According to DFT-r2SCAN, GaNi2Fe2 (R-3m) has a mean atoms-in-molecules (AIM) basin volume for Fe of 11.1 Å³, a mean atoms-in-molecules (AIM) basin volume for Ni of 12.0 Å³ and a mean atoms-in-molecules (AIM) basin volume for Ga of 12.1 Å³.
At the DFT-r2SCAN level, ZnAuRhSc (I-4m2) shows a mean atoms-in-molecules (AIM) basin volume for Sc of 9.8 Å³, a mean atoms-in-molecules (AIM) basin volume for Rh of 19.3 Å³, a mean atoms-in-molecules (AIM) basin volume for Au of 21.4 Å³ and a mean atoms-in-molecules (AIM) basin volume for Zn of 13.0 Å³.
According to DFT-r2SCAN, Zr4LiS8 (F-43m) has a mean atoms-in-molecules (AIM) basin volume for Li of 3.6 Å³, a mean atoms-in-molecules (AIM) basin volume for Zr of 12.6 Å³ and a mean atoms-in-molecules (AIM) basin volume for S of 29.9 Å³.
According to DFT-r2SCAN, TiCoS2 (Pnma) has a mean atoms-in-molecules (AIM) basin volume for Co of 12.0 Å³, a mean atoms-in-molecules (AIM) basin volume for Ti of 9.5 Å³ and a mean atoms-in-molecules (AIM) basin volume for S of 19.9 Å³.
At the DFT-r2SCAN level, K2SrNb6Cl18 (R-3) shows a mean atoms-in-molecules (AIM) basin volume for K of 23.2 Å³, a mean atoms-in-molecules (AIM) basin volume for Sr of 19.4 Å³, a mean atoms-in-molecules (AIM) basin volume for Nb of 13.8 Å³ and a mean atoms-in-molecules (AIM) basin volume for Cl of 28.7 Å³.
At the r²SCAN+rVV10 level, PbTl2GeCl6 (C2/m) shows a mean atoms-in-molecules (AIM) basin volume for Tl of 34.0 Å³, a mean atoms-in-molecules (AIM) basin volume for Pb of 23.4 Å³, a mean atoms-in-molecules (AIM) basin volume for Ge of 15.7 Å³ and a mean atoms-in-molecules (AIM) basin volume for Cl of 31.6 Å³.
At the r²SCAN+rVV10 level, SnSe2 (Fd-3m) shows a mean atoms-in-molecules (AIM) basin volume for Sn of 16.6 Å³ and a mean atoms-in-molecules (AIM) basin volume for Se of 31.5 Å³.
At the DFT-r2SCAN level, Li6Gd(BO3)3 (LGBO) (P2_1/c) shows a mean atoms-in-molecules (AIM) basin volume for Li of 3.1 Å³, a mean atoms-in-molecules (AIM) basin volume for Gd of 13.9 Å³, a mean atoms-in-molecules (AIM) basin volume for B of 1.7 Å³ and a mean atoms-in-molecules (AIM) basin volume for O of 16.9 Å³.
According to DFT-r2SCAN, Ag10Ge3S11 (P-1) has a mean atoms-in-molecules (AIM) basin volume for Ag of 20.3 Å³, a mean atoms-in-molecules (AIM) basin volume for Ge of 12.5 Å³ and a mean atoms-in-molecules (AIM) basin volume for S of 24.0 Å³.
At the r²SCAN+rVV10 level, Ca2NaSbCl8 (P2/m) shows a mean atoms-in-molecules (AIM) basin volume for Na of 9.2 Å³, a mean atoms-in-molecules (AIM) basin volume for Ca of 13.3 Å³, a mean atoms-in-molecules (AIM) basin volume for Sb of 18.6 Å³ and a mean atoms-in-molecules (AIM) basin volume for Cl of 33.6 Å³.
At the DFT-r2SCAN level, PdSr2Na3O6 (C2/m) shows a mean atoms-in-molecules (AIM) basin volume for Na of 8.7 Å³, a mean atoms-in-molecules (AIM) basin volume for Sr of 16.5 Å³, a mean atoms-in-molecules (AIM) basin volume for Pd of 11.2 Å³ and a mean atoms-in-molecules (AIM) basin volume for O of 16.2 Å³.
According to DFT-r2SCAN, Bi2Sn3In7 (P2/m) has a mean atoms-in-molecules (AIM) basin volume for In of 26.9 Å³, a mean atoms-in-molecules (AIM) basin volume for Sn of 28.4 Å³ and a mean atoms-in-molecules (AIM) basin volume for Bi of 32.5 Å³.
According to DFT-r2SCAN, YAg5Zn7 (Imm2) has a mean atoms-in-molecules (AIM) basin volume for Y of 16.9 Å³, a mean atoms-in-molecules (AIM) basin volume for Ag of 18.9 Å³ and a mean atoms-in-molecules (AIM) basin volume for Zn of 15.8 Å³.
At the DFT-r2SCAN level, ZrRuIn5 (P4/mmm) shows a mean atoms-in-molecules (AIM) basin volume for Zr of 17.6 Å³, a mean atoms-in-molecules (AIM) basin volume for Ru of 20.8 Å³ and a mean atoms-in-molecules (AIM) basin volume for In of 22.6 Å³.
At the DFT-r2SCAN level, Ga2Zn3Sr3 (Cmcm) shows a mean atoms-in-molecules (AIM) basin volume for Sr of 21.3 Å³, a mean atoms-in-molecules (AIM) basin volume for Zn of 27.6 Å³ and a mean atoms-in-molecules (AIM) basin volume for Ga of 28.2 Å³.
According to DFT-r2SCAN, SnMgBa (P4/nmm) has a mean atoms-in-molecules (AIM) basin volume for Ba of 32.6 Å³, a mean atoms-in-molecules (AIM) basin volume for Mg of 8.9 Å³ and a mean atoms-in-molecules (AIM) basin volume for Sn of 58.3 Å³.